First-principles data

| compound | symmetry | system | theory | remark | result | measured |
|---|---|---|---|---|---|---|
| M'-type yttrium tantalate | - | - | DFT-r2SCAN | - | net magnetization 0.00 μ_B/atom | - |
| Y4Ni2Zn3 | Cmmm | (111) surface, no spin | DFT-r2SCAN | - | electron work function 3.57 eV | - |
| hexagonal Ti2Mn3Ge | P63/mmc | (10-13) facet | DFT-r2SCAN | - | E_surf 1.90 J/m2 | - |
| cubic Sr2AlSbO6 | Fm-3m | - | DFT-r2SCAN | - | net magnetization 0.00 μ_B/atom | - |
| tetragonal RbLiTe | P4/nmm | - | r2SCAN+rVV10 | - | net magnetization 0.00 μ_B/atom | - |
| orthorhombic HfTi2C3 | Immm | - | DFT-r2SCAN | - | net magnetization 0.00 μ_B/atom | - |
| tetragonal CuZn2AlS4 | I-42m | - | DFT-r2SCAN | - | net magnetization 0.00 μ_B/atom | - |
| monoclinic MnNi3Ge2 | P21/m | - | DFT-r2SCAN | - | bulk modulus B0 143 GPa | - |
| A-site-ordered perovskite YCu3Cr4O12 | - | - | r2SCAN+U | not an altermagnet | degree of spin polarisation of a current flowing in the best direction 0.00 %; largest altermagnetic band splitting 0.00 eV; average altermagnetic spin splitting 0.000 eV | - |
| tetragonal CaCu6As4 | I4/mmm | - | DFT-r2SCAN | - | net magnetization 0.00 μ_B/atom | - |
| trigonal Ca2Mg(CO3)3 | P31c | - | DFT-HSE06 | - | calculated VBM–CBM gap 6.69 eV | - |
| B2 CoGa | Pm-3m | - | DFT-r2SCAN | - | rigidity modulus 93 GPa; modulus of elasticity in tension 238 GPa | - |
| orthorhombic Sr3MoN4 | Pbca | - | DFT-HSE06 | - | calculated minimum direct band gap 3.28 eV; density ρ 4.68 g/cc; signed distance to the hull of all other phases (positive above) -62 meV per atom | - |
| chalcopyrite silver indium sulfide | - | - | DFT-HSE06 | - | calculated minimum direct band gap 1.47 eV | band gap 1.9 eV (chalcopyrite, direct, at unspecified low temperature, electroreflectance) |
| orthorhombic Fe3GaAl2 | Pmmm | - | DFT-r2SCAN | - | bulk modulus B0 137 GPa | - |
| tetragonal Nb3Al2 | I4/mmm | - | DFT-r2SCAN | - | formation enthalpy -0.22 eV atom⁻¹ | - |